wurtzite aluminum nitride (P6$_3$mc, No. 186), sulfur atom occupying a nitrogen lattice site next to a sulfur atom occupying a nitrogen lattice site (SN–SN), charge state 0 by r2SCAN meta-GGA => Bader charge of Al (one atom 3.3 Å from the defect's centre) 2.32 e, Bader charge of N (one atom 3.5 Å from the defect's centre) -2.39 e, Bader charge of Al (mean over 2 atoms 3.6 Å from the defect's centre) 2.38 e, Bader charge of Al (one atom 3.9 Å from the defect's centre) 2.36 e, Bader charge of N (mean over 2 atoms 4.1 Å from the defect's centre) -2.39 e, Bader charge of N (one atom 4.3 Å from the defect's centre) -2.41 e
bare Al(111), surface Al atom (bonded to 9 Al, and to Si of the adsorbate; 0.2 Å above the adsorbate-free surface's top heavy atom) beside reacted Si2Cl6 (split into Cl5Si2 (on Al) and Cl (on Al)), coverage 0.91 per nm² by r2SCAN on r2SCAN+rVV10 geometries (remark: other products may be lower) => Bader charge of Al (ground state) 0.53 e, Bader charge of Al (with the core hole, counting its charge) -1.02 e
α-cristobalite SiO2(101) with 4.9 single silanols per nm², Al atom (in C2H4Al; bonded to 2 C, and to 2 O of the surface) of the adsorbed product of the step O-AlEt2* → O-Al(CH2CH2)* + C2H6 (earlier: AlEt3 monomer binds at O-H and loses Et as C2H6), coverage 0.61 per nm² by r2SCAN on r2SCAN+rVV10 geometries (remark: the product may have lower forms) => Bader charge of Al (ground state) 2.36 e, Bader charge of Al (with the core hole, counting its charge) 2.51 e, adsorbate's gain of Bader electrons with the core hole (which overstates the charge transfer) 0.29
Si$_{0.5}$Ge$_{0.5}$(100)-p(2×2) (clean, asymmetric-dimer model), Al atom (in CH3AlCl; bonded to C and Cl, and to Ge of the surface) of reacted AlMe2Cl (split into CH3AlCl (on Ge and Si) and CH3 (on Si)), θ = 0.82 nm⁻² by r2SCAN on r2SCAN+rVV10 geometries (remark: one random arrangement of the alloy; other products may be lower) => Bader charge of Al (ground state) 2.04 e, Bader charge of Al (with the core hole, counting its charge) 1.33 e, adsorbate's gain of Bader electrons with the core hole (which overstates the charge transfer) 1.27
4H-SiC (P63mc), Al on Si's site next to interstitial C, 4H polytype, charge +3, on the Si site with 4 C at 1.88 to 1.89 Å, atom: Al with 5 C at 1.87 to 2.13 Å and 2 Si at 2.49 Å, part of the defect by r2SCAN meta-GGA => Bader charge of Al (ground state) 2.32 e
clean NiSi(010) (Pnma setting, b the shortest axis), Al atom (bonded to C and 2 Cl, and to Si of the surface) of intact adsorbed AlMeCl2, θ = 0.89 nm⁻² by r2SCAN on r2SCAN+rVV10 geometries (remark: the thin slab distorts; the surface is metastable, as it has a lower form; at best metastable, as a reacted form is lower) => Bader charge of Al (ground state) 2.17 e, Bader charge of Al (with the core hole, counting its charge) 1.46 e, adsorbate's gain of Bader electrons with the core hole (which overstates the charge transfer) 1.36
pristine ($\bar{1}$11) facet of m-HfO$_2$, Al atom (bonded to 3 Cl, and to O of the surface) of intact adsorbed AlCl3, θ = 0.76 nm⁻² by r2SCAN on r2SCAN+rVV10 geometries => Bader charge of Al (ground state) 2.41 e, Bader charge of Al (with the core hole, counting its charge) 2.65 e, adsorbate's gain of Bader electrons with the core hole (which overstates the charge transfer) 0.23
hydroxylated wurtzite ZnO(0001), with 5.6 bridging OH per nm², Al atom (in C4H10Al; bonded to 2 C, and to 2 O of the surface) of reacted AlEt3 (split into C4H10Al (on O) and C2H5 (on Zn)), coverage 0.92 per nm² by r2SCAN on r2SCAN+rVV10 geometries (remark: the slab has an unscreened polarization field; other products may be lower) => Bader charge of Al (ground state) 2.38 e, Bader charge of Al (with the core hole, counting its charge) 2.58 e, adsorbate's gain of Bader electrons with the core hole (which overstates the charge transfer) 0.31
Co(0001) (clean surface), Al atom (bonded to 4 Co of the surface) of the adsorbed product of the step AlMe* → Al* + Me* (earlier: AlMe3 monomer dissociates at its bond to Me, then the fragment gives Me to the face), θ = 1.19 nm⁻² by r2SCAN on r2SCAN+rVV10 geometries (remark: the product may have lower forms) => Bader charge of Al (ground state) 0.86 e, Bader charge of Al (with the core hole, counting its charge) 0.09 e, local spin moment of Al (ground state) 0.01 μB, local spin moment of Al (with the core hole) -0.14 μB, adsorbate's gain of Bader electrons with the core hole (which overstates the charge transfer) 1.73
W(110) (clean surface), Al atom (in C2H6Al; bonded to 2 C, and to 4 W of the surface) of the adsorbed product of the step AlHMe2 → AlMe2* + H*, θ = 0.88 nm⁻² by r2SCAN on r2SCAN+rVV10 geometries (remark: the product may have lower forms) => Bader charge of Al (ground state) 1.77 e, Bader charge of Al (with the core hole, counting its charge) 0.84 e, adsorbate's gain of Bader electrons with the core hole (which overstates the charge transfer) 1.63
HfO$_2$ (monoclinic, (010) orientation) between TiN(001) electrode layers, added Al atom (bonded to 5 O at 1.77 to 2.02 Å; 3.3 Å into the monoclinic HfO2(010) from the electrode's outer plane) at Al on Hf's site (3.3 Å into the monoclinic HfO2(010) from the electrode's outer plane) in a stack by r2SCAN meta-GGA (remark: one small model of the interface; the stack has a lower, rebuilt form) => Bader charge of Al (ground state) 2.59 e, gain of electrons on the atom with a core hole (in the bands within about 1 eV of the Fermi level) 0.05